Compound, Space group, Method, Result
Th2FeB10, Pbam, r2SCAN, per-atom electron population of the occupied Th(6d) states 2.2; band center ε_6d − EF of occupied Th states -4.39 eV; per-atom electron population of the occupied Th(5f) states 0.7; band center ε_5f − EF of occupied Th states -2.43 eV; per-atom electron population of the occupied Fe(3d) states 6.8; band center ε_3d − EF of occupied Fe states -2.05 eV
C3H3Br2Cu2N3, P63mc, r2SCAN+rVV10, per-atom electron population of the occupied Cu(3d) states 9.7; occupied Cu 3d band centre relative to the VBM -1.23 eV; per-atom electron population of the occupied C(2p) states 2.2; occupied C 2p band centre relative to the VBM -7.84 eV; per-atom electron population of the occupied N(2p) states 3.3; occupied N 2p band centre relative to the VBM -6.63 eV
LaFe2Ge2, I4/mmm, r2SCAN, per-atom electron population of the occupied Ge(4s) states 1.4; band center ε_4s − EF of occupied Ge states -8.92 eV; per-atom electron population of the occupied Ge(4p) states 3.2; band center ε_4p − EF of occupied Ge states -2.93 eV
NaBi(CO3)2, Pmc21, r2SCAN, per-atom electron population of the occupied Bi(6s) states 1.9; occupied Bi 6s band centre relative to the VBM -8.31 eV; per-atom electron population of the occupied Bi(6p) states 1.2; occupied Bi 6p band centre relative to the VBM -4.14 eV; per-atom electron population of the occupied C(2p) states 1.4; occupied C 2p band centre relative to the VBM -5.81 eV
Ca4PdAu, C2/c, r2SCAN, per-atom electron population of the occupied Pd(4d) states 9.7; band center ε_4d − EF of occupied Pd states -3.05 eV; per-atom electron population of the occupied Au(5d) states 9.9; band center ε_5d − EF of occupied Au states -4.84 eV
LiY2AlO, P4/mmm, r2SCAN, per-atom electron population of the occupied Y(4d) states 1.9; band center ε_4d − EF of occupied Y states -2.34 eV; per-atom electron population of the occupied Al(3p) states 2.7; band center ε_3p − EF of occupied Al states -1.35 eV; per-atom electron population of the occupied O(2p) states 5.0; band center ε_2p − EF of occupied O states -5.45 eV
Co2MnSn, Fm-3m, r2SCAN, per-atom electron population of the occupied Sn(5p) states 3.2; band center ε_5p − EF of occupied Sn states -4.08 eV
In6IrSe2S, P1, r2SCAN+rVV10, per-atom electron population of the occupied In(5s) states 1.3; band center ε_5s − EF of occupied In states -5.18 eV; per-atom electron population of the occupied In(5p) states 1.6; per-atom electron population of the occupied Ir(5d) states 8.2; band center ε_5d − EF of occupied Ir states -2.52 eV; per-atom electron population of the occupied Se(4p) states 4.5
Yb2ScNbO6, Fm-3m, r2SCAN, per-atom electron population of the occupied Yb(5d) states 0.7; occupied Yb 5d band centre relative to the VBM -5.69 eV; per-atom electron population of the occupied Yb(4f) states 13.9; occupied Yb 4f band centre relative to the VBM -0.06 eV; per-atom electron population of the occupied Sc(3d) states 1.3; occupied Sc 3d band centre relative to the VBM -6.05 eV
YAuGeTe3, P21/m, r2SCAN+rVV10, per-atom electron population of the occupied Y(4d) states 2.0; per-atom electron population of the occupied Au(5d) states 9.7; occupied Au 5d band centre relative to the VBM -4.28 eV; per-atom electron population of the occupied Ge(4s) states 1.9; occupied Ge 4s band centre relative to the VBM -7.28 eV; per-atom electron population of the occupied Ge(4p) states 2.1
ZnIn5Ga4, C2/m, r2SCAN, per-atom electron population of the occupied Zn(3d) states 10; band center ε_3d − EF of occupied Zn states -7.78 eV; per-atom electron population of the occupied In(5s) states 1.3; band center ε_5s − EF of occupied In states -4.52 eV; per-atom electron population of the occupied In(5p) states 1.7; band center ε_5p − EF of occupied In states -3.76 eV
Sr2PdPt4Ge3, P-4m2, r2SCAN, per-atom electron population of the occupied Ge(4p) states 3.0; band center ε_4p − EF of occupied Ge states -3.82 eV
AgPb(BF4)F2, P1, r2SCAN+rVV10, per-atom electron population of the occupied Ag(4d) states 9.9; occupied Ag 4d band centre relative to the VBM -1.05 eV; per-atom electron population of the occupied Pb(6s) states 1.9; occupied Pb 6s band centre relative to the VBM -5.44 eV; per-atom electron population of the occupied Pb(6p) states 0.6; occupied Pb 6p band centre relative to the VBM -4.37 eV
Mg3NiAl3Si2, P-62m, r2SCAN, per-atom electron population of the occupied Ni(3d) states 9.0; band center ε_3d − EF of occupied Ni states -2.20 eV; per-atom electron population of the occupied Al(3p) states 2.6; band center ε_3p − EF of occupied Al states -3.91 eV; per-atom electron population of the occupied Si(3p) states 3.7; band center ε_3p − EF of occupied Si states -2.99 eV
Y3Zr4, P63/m, r2SCAN, per-atom electron population of the occupied Y(4d) states 2.1; band center ε_4d − EF of occupied Y states -1.06 eV; per-atom electron population of the occupied Zr(4d) states 3.0; band center ε_4d − EF of occupied Zr states -1.16 eV
In6GaBi2, C2/m, r2SCAN+rVV10, per-atom electron population of the occupied Ga(4p) states 1.7; per-atom electron population of the occupied Bi(6s) states 1.7; band center ε_6s − EF of occupied Bi states -10.71 eV; per-atom electron population of the occupied Bi(6p) states 3.1; band center ε_6p − EF of occupied Bi states -2.79 eV
Ti3Si, P42/n, r2SCAN, per-atom electron population of the occupied Ti(3d) states 2.9; band center ε_3d − EF of occupied Ti states -1.26 eV; per-atom electron population of the occupied Si(3p) states 3.3; band center ε_3p − EF of occupied Si states -2.95 eV
TlBi2PuO8, C2/m, r2SCAN, per-atom electron population of the occupied Tl(6s) states 0.9; occupied Tl 6s band centre relative to the VBM -5.79 eV; per-atom electron population of the occupied Tl(6p) states 0.7; occupied Tl 6p band centre relative to the VBM -3.71 eV; per-atom electron population of the occupied Bi(6s) states 1.8; occupied Bi 6s band centre relative to the VBM -8.47 eV
YScGa3, Cmcm, r2SCAN, per-atom electron population of the occupied Y(4d) states 2.0; band center ε_4d − EF of occupied Y states -2.03 eV; per-atom electron population of the occupied Sc(3d) states 1.7; band center ε_3d − EF of occupied Sc states -1.42 eV; per-atom electron population of the occupied Ga(4s) states 1.0; band center ε_4s − EF of occupied Ga states -6.91 eV
C9H11BrN2O3, P-1, r2SCAN+rVV10, per-atom electron population of the occupied N(2p) states 3.3; occupied N 2p band centre relative to the VBM -5.60 eV; per-atom electron population of the occupied Br(4p) states 5.0; occupied Br 4p band centre relative to the VBM -2.82 eV
AgAuS3, P21/c, r2SCAN, per-atom electron population of the occupied Ag(4d) states 9.9; occupied Ag 4d band centre relative to the VBM -3.52 eV; per-atom electron population of the occupied Au(5d) states 9.6; occupied Au 5d band centre relative to the VBM -3.60 eV; per-atom electron population of the occupied S(3p) states 4.3; occupied S 3p band centre relative to the VBM -4.17 eV
potassium germanium tribromide, P21/m, r2SCAN+rVV10, per-atom electron population of the occupied K(3p) states 6.0; occupied K 3p band centre relative to the VBM -12.49 eV; per-atom electron population of the occupied Ge(4s) states 1.8; occupied Ge 4s band centre relative to the VBM -5.82 eV; per-atom electron population of the occupied Ge(4p) states 1.8; per-atom electron population of the occupied Br(4p) states 5.4
LaMo2O6, P21, r2SCAN+U, per-atom electron population of the occupied La(5d) states 1.0; occupied La 5d band centre relative to the VBM -4.31 eV; per-atom electron population of the occupied La(4f) states 0.2; occupied La 4f band centre relative to the VBM -3.20 eV; per-atom electron population of the occupied Mo(4d) states 3.6; occupied Mo 4d band centre relative to the VBM -4.24 eV
Sc3RuAg2, P4/mmm, r2SCAN, per-atom electron population of the occupied Sc(3d) states 1.8; band center ε_3d − EF of occupied Sc states -1.86 eV; per-atom electron population of the occupied Ru(4d) states 7.5; band center ε_4d − EF of occupied Ru states -2.12 eV; per-atom electron population of the occupied Ag(4d) states 9.7; band center ε_4d − EF of occupied Ag states -5.39 eV
Ir5CuGa4, P4/mmm, r2SCAN, per-atom electron population of the occupied Ga(4p) states 2.2; band center ε_4p − EF of occupied Ga states -5.29 eV
Ti5NbRh4, P4/mmm, r2SCAN, per-atom electron population of the occupied Ti(3d) states 2.8; band center ε_3d − EF of occupied Ti states -2.41 eV; per-atom electron population of the occupied Nb(4d) states 4.5; band center ε_4d − EF of occupied Nb states -1.73 eV; per-atom electron population of the occupied Rh(4d) states 8.3; band center ε_4d − EF of occupied Rh states -3.54 eV
La2Au3SnGe4, P-4m2, r2SCAN, per-atom electron population of the occupied Ge(4p) states 2.9; band center ε_4p − EF of occupied Ge states -3.76 eV
Ba3Pt7Sn2, R-3m, r2SCAN, per-atom electron population of the occupied Ba(5p) states 6.0; band center ε_5p − EF of occupied Ba states -13.58 eV; per-atom electron population of the occupied Pt(5d) states 9.2; band center ε_5d − EF of occupied Pt states -3.14 eV; per-atom electron population of the occupied Sn(5s) states 1.5; band center ε_5s − EF of occupied Sn states -8.20 eV
Ag2TiV2S6, C2/m, r2SCAN, per-atom electron population of the occupied Ag(4d) states 9.8; occupied Ag 4d band centre relative to the VBM -4.12 eV; per-atom electron population of the occupied Ti(3d) states 2.6; occupied Ti 3d band centre relative to the VBM -3.50 eV; per-atom electron population of the occupied V(3d) states 3.7; occupied V 3d band centre relative to the VBM -2.20 eV
HfNiCu, Cmmm, r2SCAN, per-atom electron population of the occupied Hf(5d) states 3.3; band center ε_5d − EF of occupied Hf states -2.72 eV; per-atom electron population of the occupied Ni(3d) states 8.8; band center ε_3d − EF of occupied Ni states -1.86 eV; per-atom electron population of the occupied Cu(3d) states 9.6; band center ε_3d − EF of occupied Cu states -3.67 eV
LaY3Bi4, Cmmm, r2SCAN+rVV10, per-atom electron population of the occupied Bi(6p) states 3.8; band center ε_6p − EF of occupied Bi states -2.16 eV
SrCoPoO5, C2/c, r2SCAN+U, per-atom electron population of the occupied Co(3d) states 7.1; occupied Co 3d band centre relative to the VBM -2.70 eV; per-atom electron population of the occupied Po(6p) states 1.3; occupied Po 6p band centre relative to the VBM -5.51 eV; per-atom electron population of the occupied O(2p) states 5.1; occupied O 2p band centre relative to the VBM -2.80 eV